Calculated properties

hybrid DFT (HSE06) gives NiIrNb6 (#200) a V/N of 16.5 Å3/atom.